DFT results

## SrCaZnSb2 (Cmc21), (100) surface, ending in SrCaZnSb2 over SrCaZnSb2, from the bulk band edges
r2SCAN+rVV10 results
EA: 3.33 eV

## (0001) Ba3PN surface (P63/mmc), terminated by half a plane of N over Ba3P, from the bulk band edges
r2SCAN+rVV10 results
EA: 2.36 eV

## LaCrS3 (Pnma), (001) surface, ending in S over La, from the bulk band edges
r²SCAN results
EA: 4.06 eV

## (101) Zn3Se2S surface (Cc), terminated by Zn3Se2S over Zn3Se2S, from the bulk band edges
r²SCAN results
EA: 3.94 eV

## (110) TaRuAs surface (F-43m), terminated by TaRuAs over TaRuAs, from the bulk band edges
r²SCAN results
EA: 3.39 eV

## (10-1) ordered Mg0.5Cd0.5Te surface (Pm), terminated by half a plane of Cd over Te, from the bulk band edges
r2SCAN+rVV10 results
EA: 3.53 eV

## (001) ordered Ga0.5Al0.5Sb surface (I-42d), terminated by half a plane of Sb over GaAl, from the bulk band edges
HSE06 results
EA: 3.65 eV

## SnS (Cmc21), (150) surface, ending in Sn over S and Sn, from the bulk band edges
HSE06 results
EA: 3.25 eV
experiment: SnS (Pnma): electron affinity = 3.65 eV (single crystal, 300 K, XPS and IPES)